1. LuScSbBi (R3m, #160), V_{Bi}^×, 28-atom cell, from the pure elements: SevenNet-l3i5 (machine-learned potential) formation energy 2.4 eV